RuHgF₅ (C2/c, no. 15) / r²SCAN+rVV10 shifted to the HSE06 gap / absorption coefficient at 589 nm from direct transitions 16 per μm
Ge₃TeSe₂ (Cmc2₁, no. 36) / r²SCAN+rVV10 shifted to the HSE06 gap / absorption coefficient at 589 nm from direct transitions 28 per μm
Sr3ZnIrO6 (C2/c) / r²SCAN shifted to the HSE06 gap / absorption coefficient at 589 nm from direct transitions 30 per μm
Pb3Te2I2 (C2/m) / r²SCAN+rVV10 shifted to the HSE06 gap / absorption coefficient at 589 nm from direct transitions 6.9 per μm / ideal solar conversion efficiency of a 0.5 micron thick PV cell without phonon-assisted absorption 24.4 %
KCuTeS3 (Cmcm) / r²SCAN shifted to the HSE06 gap / absorption coefficient at 589 nm from direct transitions 13 per μm
RbKHgO (Imm2) / r²SCAN+rVV10 shifted to the HSE06 gap / absorption coefficient at 589 nm from direct transitions 25 per μm
TiS₃ (Cmcm, no. 63) / r²SCAN+rVV10 shifted to the HSE06 gap / absorption coefficient at 589 nm from direct transitions 10 per μm
Bi₂Sr₂O₂Te₃ (C2/m, no. 12) / r²SCAN+rVV10 shifted to the HSE06 gap / absorption coefficient at 589 nm from direct transitions 28 per μm